DFT results

ordered InP0.625As0.375 in P3m1, neutral missing As atom (site 2 of 3), simulation box of 48 atoms / r²SCAN / mean outward displacement of first-shell atoms from the defect site -0.273 Å / largest host-atom relaxation distance 0.423 Å
tavorite-type LiFeSO4F, neutral missing Fe atom (site 1 of 2), simulation box of 32 atoms / r²SCAN / mean outward displacement of first-shell atoms from the defect site 0.088 Å / largest host-atom relaxation distance 0.930 Å
HfGe4SiN8 in R3m, neutral Ge vacancy (6-fold site), 28-atom cell / GGA-PBEsol / mean outward displacement of first-shell atoms from the defect site 0.097 Å / largest host-atom relaxation distance 0.428 Å
Pd6CuIn5 in C2/m, neutral Cu antisite on the In site (site 1 of 3), simulation box of 24 atoms / r²SCAN / mean outward displacement of first-shell atoms from the defect site -0.058 Å / largest host-atom relaxation distance 0.076 Å
VRu4Ge3 in I4/mmm, neutral missing Ru atom, simulation box of 32 atoms / r²SCAN / mean outward displacement of first-shell atoms from the defect site -0.098 Å / largest host-atom relaxation distance 0.262 Å
Ti2VO6 in P42/mnm, neutral missing O atom (site 2 of 2), simulation box of 36 atoms / GGA-PBEsol / mean outward displacement of first-shell atoms from the defect site 0.320 Å / largest host-atom relaxation distance 0.370 Å
MgPtAl5 in P4/mmm, neutral missing Al atom (12-fold site), simulation box of 28 atoms / r²SCAN / mean outward displacement of first-shell atoms from the defect site -0.027 Å / largest host-atom relaxation distance 0.083 Å
Nb2Pd9Zn in P4/mmm, neutral Zn-on-Nb antisite, 24-atom cell / r²SCAN / mean outward displacement of first-shell atoms from the defect site 0.006 Å / largest host-atom relaxation distance 0.092 Å